Simulation summary

| formula | symmetry | case | theory | remark | result | measured |
|---|---|---|---|---|---|---|
| TaNb2N3 | Cmcm, orthorhombic | Cmcm order with 44% unlike pairs | LDA | doubtful: it includes the strain energy of another functional's geometry | E_f -1.5 eV per atom | - |
| TaMo3Se8 | - | atomically thin sheet | GFN1-xTB (tight binding) | - | D(E) averaged from about 0.2 eV below to about 0.2 eV above E_F 0.606 states/eV per atom | - |
| HfSn3O8 | C222 | - | r2SCAN | - | maximum first-shell bond length around hafnium 2.110 Å | - |
| ZrN | I4/mmm | at 10 GPa | PBEsol | - | a-axis lattice constant 3.182 Å; c lattice constant 4.504 Å; ρ 7.662 g cm⁻³; mean nearest-neighbour distance 2.250 Å; mean distance d_avg of the 6 nearest atoms from the Zr site 2.251 Å | ZrN (cubic, Fm-3m) at ambient pressure: density = 7.32 g/cm³ (293 K) |
| PbSnSTe | Pmm2, orthorhombic | -1% biaxial strain in the (001) plane | LDA | - | a-axis lattice constant 4.218 Å; unit-cell edge length b 6.008 Å; c lattice constant 4.548 Å; ρ 6.996 g cm⁻³; mean nearest-neighbour distance 2.867 Å; shortest S–X distance (X in the first shell) 2.713 Å | - |
| LiFeN | P6_3mc, hexagonal | - | PBEsol | - | a-axis lattice constant 2.934 Å; c lattice constant 8.417 Å; ρ 4.064 g cm⁻³; mean nearest-neighbour distance 1.916 Å; shortest Fe–X distance (X in the first shell) 1.759 Å; maximum first-shell bond length around iron 1.759 Å | - |
| ScGaAlN3 | Cc, monoclinic | - | SevenNet-0+D3(BJ) (machine-learned potential) | - | lowest zone-center optical phonon frequency (negative if imaginary) 158.7 1/cm | - |
| MgZnTe2 | R3m, rhombohedral | - | r2SCAN | - | E_f -0.8 eV per atom | - |
| MnCoNi | P3m1 | +1.5% biaxial strain in the (0001) plane | PBEsol | - | ε_⊥ (normal to the (0001) plane) -0.711 % | - |
| In2PSb | R3m, rhombohedral | - | SevenNet-l3i5 (machine-learned potential) | without LO-TO splitting | highest Γ-point phonon frequency 296 1/cm | - |
| Fe3Ni3Se4 | Cm, monoclinic | - | PBEsol | - | mean first-shell distance at the Ni site 2.454 Å | - |
| manganese sulfide | P4/nmm, tetragonal | at 2 GPa | PBE | - | D(E) averaged from about 0.2 eV below to about 0.2 eV above E_F 0.619 states/eV per atom; Fermi-surface average of v_F 2.692 10⁵ m/s; spin polarisation near the Fermi level -18.04 %; largest atomic spin magnetic moment 1.346 μ_B; relative enthalpy ΔH (vs. NiAs-type) -27.71 meV per atom | MnS (α, Fm-3m) at ambient pressure: ordered moment = 5 μB (for Mn, 4.2 K) |
| KNaCl2 | P-3m1, trigonal | +0.75% biaxial strain in the (0001) plane | rev-vdW-DF2 | - | CBM effective mass 0.42 m₀ | - |
| Sn2GePb | Pm, monoclinic | - | PET-OMAD-S (machine-learned potential) | - | cell volume per atom 33 Å³/atom | - |
| SnCd2Se2Te | Immm, orthorhombic | - | PBEsol | - | cell volume per atom 25 Å³/atom | - |
| HfZr2NbO8 | P-4m2, tetragonal | +1.5% biaxial strain in the (001) plane | PBE | - | a-axis lattice constant 3.654 Å; c lattice constant 10.36 Å; ρ 6.984 g cm⁻³; mean nearest-neighbour distance 2.080 Å; shortest Zr–X distance (X in the first shell) 2.089 Å; maximum first-shell bond length around zirconium 2.091 Å | - |
| simple cubic arsenic | - | - | PBEsol | doubtful | Fermi-surface average of v_F 16.04 10⁵ m/s | - |
| AgSbOTe | P3m1 | - | PBE+D3(BJ) | - | cell volume per atom 21 Å³/atom | - |
| Mg2Cd3O5 | I-4m2, tetragonal | - | MACE-MPA-0 (machine-learned potential) | - | cell volume per atom 15 Å³/atom | - |
| Cr2PAs | Pmn21 | +3% uniaxial strain along [010] | PBE | - | computed bandgap 0.0 eV | - |
| ZrNbFe2 | Amm2, orthorhombic | - | PBEsol | - | D(E) averaged from about 0.2 eV below to about 0.2 eV above E_F 1.251 states/eV per atom; Fermi-surface average of v_F 2.355 10⁵ m/s | - |
| YB3O6 | Ibam | - | PET-OMat-S (machine-learned potential) | - | cell volume per atom 10 Å³/atom | - |
| Hf2CP | R-3m, rhombohedral | - | PBEsol | - | E_f -1.2 eV per atom | - |
| 3R-MoSSe | R3m | - | GFN1-xTB (tight binding) | doubtful: it relaxed to a cell whose proportions differ from the given one's by over 8% | G_Hill 28.40 GPa; VRH Young's modulus 71.68 GPa; C11 140.2 GPa; C12 35.61 GPa; C13 10.98 GPa | - |